Formula & Symmetry & Functional & Magnetisation μ0M in r2SCAN [T] \\
\hline
Co$_{8}$H & #164 & r2SCAN meta-GGA & 1.85 \\